Task: estimate the r2SCAN+rVV10 result for hafnium disulfide (0001) deposited on zinc-blende boron nitride (100), lattice match 2.
Answer: work of interfacial separation 0.358 J/m², shortest distance across the interface 2.92 Å and interface dipole (ID) 0.234 eV

Task: estimate the r2SCAN+rVV10 result for P41212 Ti5Si4(001) on Fm-3m SrS(100) (remark: this method failed a lab check: work of separation).
Answer: work of interfacial separation 0.967 J/m²

Q: What does r2SCAN+rVV10 give for C2/c Ta2O5(111) on R-3c GaF3(01-12)?
A: The work of interfacial separation is 1.12 J/m², the shortest distance across the interface is 1.92 Å and the interface dipole (ID) is -1.77 eV.

Task: estimate the r2SCAN+rVV10 result for Fm-3m Ir(110) on Fm-3m NdSb(100), fit 2.
Answer: work of interfacial separation 3.00 J/m², shortest distance across the interface 2.62 Å and work function difference (film minus the substrate) 1.09 eV